Calculated properties

| compound | symmetry | theory | canting angle [degrees] | weak ferromagnetic moment per magnetic atom [μ_B] |
|---|---|---|---|---|
| O3TiV | R3c | r²SCAN+U with spin-orbit coupling | 0.48 | 0.021 |
| calcite-type FeBO3 | R-3c | r²SCAN with spin-orbit coupling | 0.89 | 0.074 |